First-principles data

With r2SCAN+rVV10, we obtain for the band of the rock of CH3 bonded to C (mixed with the twist of CH2 bonded to C and Ir; the higher in wavenumber of 2 such; one mode per cell) at the reacting site before the step Et* + H* → C2H6 (earlier: C2H6 dissociates at a bond to H) on clean Ir(111) (1.0 nm² cell) (remark: not checked against measurements) an infrared intensity I⊥ (per cell, field perpendicular to the surface plane) of 0.0 km/mol.
With r2SCAN+rVV10, we obtain for an Zn-for-Sn substitution with an adjacent S vacancy in isolated monolayer 1T-SnS2 (remark: not checked against measurements) a formation energy when neutral (from hcp Zn, α-Sn and α-S) of 1.48 eV.
Calculations on H3PO4-assisted hydrolysis of the Si–O bond in SiF3-OTi(OH)3 (titanium silicate cluster model) in aqueous solution (3 further explicit waters, etchant at 1 mol/L, an alternative to the lowest path found, associative path) with r2SCAN-D4/SMD//B3LYP-D4 (remark: this method missed its lab check; the metal has fewer neighbors than in many solids, so may react far more easily than its film; the metal may hold too few waters; forms with a further bridge, which can be much lower, were left out) yield a Gibbs energy of activation at 25 °C taken as the largest increase from the reactants or any preceding minimum of 57.1 kJ/mol.
With LAK on r2SCAN geometries, we obtain for a Ga atom (bonded to 4 O; 3.76 Å from the defect) at interstitial H (charge +1; as a hydroxyl; nearest metals Ga at 2.3 Å, Ga at 2.4 Å, Zn at 2.5 Å, Zn at 2.6 Å and Ga at 3.1 Å) in amorphous In-Ga-Zn oxide (In:Ga:Zn = 1:4:1) (remark: such values missed their lab check; a learned potential made the glass) a C_Q(⁷¹Ga) of 9.9 MHz.
Calculations on an ordered monolayer of the amine C6H7N (R-NH2 → RNH2*, R = phenyl) on β-Ga2O3, clean (010) surface with BEEF-vdW on rev-vdW-DF2 geometries (remark: this kind of calculation missed its lab check) yield a coverage Γ of lowest E per molecule (tested at 1.46, 2.91 and 4.37) of 1.46 molecules/nm².
With r²SCAN, we obtain for Ge at the Σ5 (310)[001] symmetric tilt grain boundary in fcc Rh (most stable site, one solute atom per 0.91 nm²) a r_min(Ge–Rh) measured from the solute of 2.41 Å, a Ge solute charge from Bader analysis of 0.40 e and a Voronoi atomic volume of segregated Ge of 13.9 Å3.
With HSE06 on r2SCAN+rVV10 geometries, we obtain for α-PbO2-type TiO2 with 4 Sb for Ti and 1 Ti vacancy in 16 formula units (lowest arrangement found, stress-free, space group C2) (remark: not checked against measurements; the α-PbO2-type cell's phonons weren't tested) a theoretical energy gap of 4.02 eV.
Calculations on AlN:Mg,Zr (16.7 and 16.7 cat%, respectively), layered hexagonal structure with the layers fixed flat (clamped to the wurtzite phase's (0001) plane at -3% biaxial strain, one quasi-random Al32Mg8Zr8N48 cell) with HSE06 on r2SCAN+rVV10 geometries (remark: this method missed its lab check) yield a theoretical energy gap (counting any defect levels) of 2.05 eV.
Calculations on the aqueous cleavage of the Ti-N bond of Ti(OOH)(OH)2-NHTi(OH)3 (a cluster model of titanium nitride in peroxide) by F⁻ (3 further explicit waters, etchant at 1 mol/L, a path on which the metal first binds the new group) with ωB97M-V/C-PCM//B3LYP-D4 (remark: this method missed its lab check; the metal has fewer neighbors than in many solids, so may react far more easily than its film; the metal may hold too few waters; ωB97M-V's barriers on metals are below measured ones; forms with a further bridge, which can be much lower, were left out) yield a Gibbs energy of activation at 25 °C taken as the largest increase from the reactants or any preceding minimum of 19.8 kJ/mol and a log10 of the pseudo-first-order Eyring rate constant per bond in s⁻¹ at 25 °C and 1 mol/L etchant of 9.3.
With HSE06, we obtain for Ca on Zr's site next to Ta on Zr's site in monoclinic ZrO2 (P21/c) (charge 0, spin 1/2, about C1 symmetry, nucleus: Ca with 7 O at 2.25 to 2.41 Å, part of the defect, 2.28 Å from the atom with the most spin) (remark: this charge is never the stable one; the isotropic part lacks core polarization) a smallest-magnitude principal value of the ⁴³Ca hyperfine tensor of 2.38 MHz, an intermediate-magnitude principal value of the ⁴³Ca hyperfine tensor of 2.93 MHz and a largest principal ⁴³Ca hyperfine interaction constant by absolute value of 3.01 MHz.
With r2SCAN with semicore states, we obtain for an O atom (bonded to 3 In at 2.01 to 2.16 Å) in amorphous mixed oxide of indium, gallium and zinc in the atomic proportions 2:3:1 (defect-free, quenched sample 8) (remark: such values missed their lab check; a learned potential made the glass) a ¹⁷O C_Q of 4.43 MHz.
Calculations on the first-order saddle point on the gas-phase protolysis pathway from Al(CH3)2Cl + HBr to Al(CH3)2Br + HCl (singlet path) with ωB97X-D3(BJ) yield a length of the breaking Al–Cl bond of 2.31 Å, a bond order (Mayer) of the Al–Cl bond undergoing cleavage of 0.68, a length of the breaking H–Br bond of 1.66 Å, a bond order (Mayer) of the H–Br bond undergoing cleavage of 0.51, a bond-forming Al···Br distance of 2.52 Å and a Mayer's bond order for the nascent aluminum-bromine bond of 0.57.
Calculations on the reaction Sn-O + H2O → Sn-OH + H-O of one molecule with one Sn-O bond in glassy SnO2 (at one 2.05 Å bond picked as typical, with the attacked Sn bonded to 6 O, and the leaving O to 3 Sn at angles of 102° and 130° to the bond, at the transition state) with r2SCAN+rVV10 (remark: a learned potential made the glass; other bonds change too; the attacked bond doesn't fully break) yield a Bader charge on the attacked Sn atom of 2.54 e, a q_Bader(leaving O) of -1.33 e, a Bader effective charge of the O atom originating from the molecule of -1.32 e and a Bader charge on the transferred H atom of 0.67 e.
With r²SCAN, we obtain for a Ga atom (neighbours O at 1.90, 1.91 and 1.93 Å; H at 1.54 Å; nearest metal Ga at 2.86 Å; 1.54 Å from the defect) at interstitial H (charge -1; as H on metal; nearest metals Ga at 1.5 Å, Ga at 3.0 Å, Ga at 3.0 Å, Ga at 3.2 Å and Ga at 3.3 Å) in indium gallium oxide (amorphous, 1 In per 5 Ga) (remark: such values missed their lab check; a learned potential made the glass; usually not the lowest form at this charge) a C_Q(⁷¹Ga) of 35.1 MHz and an electric field gradient asymmetry parameter of 0.84.
Calculations on interstitial H in amorphous In-Ga-Zn oxide (In:Ga:Zn = 4:1:1) (174-atom sample no. 3) with HSE06 + transition-state theory with r2SCAN prefactors (remark: a learned potential made the glass; the activation energy is too high, to judge by measurements) yield an activation energy of the defect diffusion coefficient, charge +1, 100–400 °C of 1.13 eV and a log10 of the diffusion prefactor in cm²/s (charge +1, 100 to 400 °C) of -2.3.
Calculations on the conversion of H2O and Hf(OH)3(NHHfF3) to Hf(OH)3(NH2) and HfF3(OH) in an aqueous medium (undissociated molecules at 1 mol/L in pure water, no explicit solvent) with ωB97M-V/C-PCM//B3LYP-D4 (remark: checked against only a few measurements) yield a free-energy change ΔG from reactants to products at 25 °C of -58.6 kJ/mol.
Calculations on the reaction Ru(tmm)(CO)* → Ru(tmm)* + CO* on Al/Ru-terminated RuAl(110) (tmm: trimethylenemethane) with r2SCAN+rVV10//rev-vdW-DF2 (remark: the same calculation in rev-vdW-DF2 missed its lab check; the slab's lower magnetic state isn't used) yield a forward activation barrier from the adsorbed reactant of 0.21 eV.
With binary-encounter-Bethe (BEB) theory on G0W0 levels//ωB97X-D3(BJ), we obtain for gaseous AlHCl (name: chlorohydridoaluminium) (remark: not checked against measurements) an ionization rate constant Kiz for Maxwellian electrons at Te = 2 eV of 3.5e-16 m³/s, an ionization rate constant Kiz for Maxwellian electrons at Te = 3 eV of 2.4e-15 m³/s, an ionization rate constant Kiz for Maxwellian electrons at Te = 5 eV of 1.4e-14 m³/s and an ionization rate constant Kiz for Maxwellian electrons at Te = 10 eV of 6.3e-14 m³/s.
With rev-vdW-DF2, we obtain for CHCC* → CCC* + H* over the clean Al-terminated D023-ZrAl3(110) surface (remark: this method missed its lab check) a forward activation barrier from the adsorbed reactant of 1.09 eV.
With PBEsol ΔSCF on r2SCAN+rVV10 geometries, we obtain for an F atom (bonded to W, and to Al of the surface; one of 3 alike) of intact adsorbed WF6 on bare Al(111) (coverage 0.91 per nm²) (remark: its lab check passed, but had no case like this; partly dissociated, with a bond stretched by over 18%; at best metastable, as a reacted form is lower) a BE(F 1s) relative to the Fermi edge with single-line experimental calibration of 685.18 eV.
With HSE06 on r2SCAN geometries, we obtain for an O atom (bonded to 4 In; 3.70 Å from the defect) at an O vacancy holding one H (charge +1; as H on metal; the missing O was bonded to 3 In; nearest metals In at 2.1 Å, In at 2.2 Å, In at 2.3 Å, In at 3.1 Å and In at 3.2 Å) in non-crystalline In2O3 (remark: such values missed their lab check; a learned potential made the glass) a ¹⁷O C_Q of -1.99 MHz.
Calculations on an O atom (bonded to 1 In and 2 Ga at 1.84 to 2.08 Å) in amorphous In-Ga-Zn oxide (In:Ga:Zn = 3:2:1) (defect-free, quenched sample 3) with LAK on r2SCAN geometries (remark: such values missed their lab check; a learned potential made the glass) yield a ¹⁷O C_Q of 3.75 MHz.
Calculations on an O atom (bonded to 1 In, 1 Ga and 1 Zn; 3.59 Å from the defect) at interstitial H (charge +1; as a hydroxyl; nearest metals Zn at 2.3 Å, Ga at 2.3 Å, Zn at 2.8 Å, Ga at 2.9 Å and Ga at 3.0 Å) in amorphous mixed oxide of indium, gallium and zinc in the atomic proportions 1:3:2 with r²SCAN (remark: such values missed their lab check; a learned potential made the glass; includes a lasting rearrangement of the glass) yield a ¹⁷O C_Q of 6.54 MHz and an electric field gradient asymmetry parameter of 0.22.
With rev-vdW-DF2, we obtain for the band of the umbrella of CH3 bonded to C (one mode per cell) at the reacting site before the step O-H* + O-ZnEt* → (O)2Zn* + C2H6 (earlier: ZnEt2 binds at O-H and loses Et as C2H6) on amorphous InGaZnO4 with 6.9 OH per nm² (1.2 nm² cell) (remark: not checked against measurements; one small patch, and a learned potential made the glass) an infrared intensity I⊥ (per cell, field perpendicular to the surface plane) of 2.6 km/mol.